First-principles data

MACE-MPA-0 (machine-learned potential) gives the (110) surface of MgAuIn (space group F-43m) (9.1 Å film) a specific surface energy of 0.60 J m⁻².